formula  case  method  remark  d(F–H) at the transition state for the bond being cleaved [Å]  magnitude of the imaginary frequency at the transition state in the rigid-slab approximation [1/cm]  net atomic Bader charges summed over the adsorbate in the transition state [e]  zero-point vibrational energy correction to the forward reaction barrier [eV]
dissociation of adsorbed HF into F and H on the mixed Al/Ir-terminated (110) surface of IrAl at a precoverage of 11.7 F per nm²  1.02 nm² cell  rev-vdW-DF2  the layer has a lower arrangement that the search missed; the surface itself rearranges; counts from the reactant's rearranged layer; the top may be too high, as its layer is in a higher form than the reactant's; may include a further rebuilding of the surface  1.11  514  -0.28  -0.14